crystal & case & method & remark & anisotropic hyperfine constant b of ⁹³Nb (A∥ = a + 2b) [MHz] \\
\hline
monoclinic HfO$_{2}$ & Nb-for-Hf substitution, charge 0, spin 1/2, about C1 symmetry, nucleus: Nb with 7 O at 2.00 to 2.26 Å, part of the defect and with the most spin & PBEsol on HSE06 geometries & transition-metal guests' couplings missed their lab check; the orbital term is left out, and may be large & 99.4 \\